Computed values

When an In atom (with a share of the trapped electrons; neighbours O at 2.10, 2.11, 2.21 and 2.32 Å; nearest metal In at 2.96 Å; 1.51 Å from the defect) at an O vacancy (charge 0; the missing O was bonded to 3 In; nearest metals In at 1.5 Å, In at 2.0 Å, In at 2.3 Å, In at 3.4 Å and In at 3.6 Å) in amorphous form of In2O3 is calculated with r2SCAN meta-GGA (remark: such values missed their lab check, which had only other elements; a learned potential made the glass; it may ionize in a larger cell), the quadrupole coupling C_Q of ¹¹⁵In is 158 MHz and the field-gradient asymmetry η is 0.24.
We ran r2SCAN meta-GGA on slip by 1/6[11-2] on the (111) plane in ZnS [F-43m] (slip between the closely spaced atomic planes (glide set)) (remark: not checked against measurements) and found that its unstable stacking fault energy (relaxed only along the normal) is 775 mJ/m², its fraction of the slip at the energy's maximum (relaxed only along the normal) is 0.5, its greatest restoring stress (relaxed only along the normal) is 11.75 GPa and its fault energy after the whole slip (relaxed only along the normal) is 12.3 mJ/m².
We ran transition-state theory on ωB97M-V//r²SCAN+rVV10 on tricarbonyl(trimethylenemethane)ruthenium adsorbed on a full inhibitor layer of (dimethylamino)trimethylsilane (bound by SiMe3(NMe2) + H* → SiC3H9* + C2H7N; 2.0 per nm²) on beta-Si3N4 (0001) with 6.0 OH and 6.0 NH groups per nm² (surface cell area 1.50 nm², p = 10 Pa) (remark: not checked against measurements; the slab has a lower form; with estimated vibrations) and found that its log10 of the equilibrium fractional coverage by the intact molecule, ignoring reactions (250 °C) is -9.8.
We ran ωB97M-V//ωB97X-D3(BJ) on gaseous TiOCl (name: chlorooxotitanium) and found that its Ti 4s share of the extra electron's orbital in the relaxed anion is 60 %, its Ti 3d share of the extra electron's orbital in the relaxed anion is 18 %, its share of the extra electron's orbital in the relaxed anion that lies outside the free atoms' occupied shells is 18 % and its root-mean-square radius of the extra electron's orbital in the relaxed anion is 2.2 Å.